Calculated properties

A sheet of BP (two layers, turned 180°, B over B) was studied in DFT-HSE06, where its computed energy band gap equals 0.86 eV. Within MS2, hexagonal LaBr3 is found to have a formation energy from the elements of -2.22 eV atom⁻¹. When it is measured, the formation enthalpy is -907.2 kJ/mol. A 2D sheet of SnSeTe (two layers, parallel, Te over Se) was studied in DFT-PBE, where its density of states within about 0.2 eV of the Fermi energy equals 0.382 states/eV per atom. Within PBE+D3(BJ), a 2D sheet of PtSeTe (remark: doubtful) is found to have a CBM depth below vacuum of 4.60 eV.